## Y6AgAl2 [Immm]
r²SCAN results
remark: metallic, and in good metals electrons carry most of the heat
Pugh's ductility index (B/G): 1.76
longitudinal wave speed c_L: 4.46 km s⁻¹
transverse sound velocity: 2.53 km s⁻¹
v_m: 2.82 km s⁻¹
Debye temperature θ_D: 276 K
minimum lattice thermal conductivity κ_min: 0.58 W m-1 K-1